Computed values

Calculations on Pb2SnTiO6 (R3m) (+1.6% axial strain along [0001] at fixed cross-section) with PET-OMat-S (machine-learned potential) yield an E_strained − E_unstrained of 1.864 meV per atom and a tension-positive uniaxial stress of 2.750 GPa.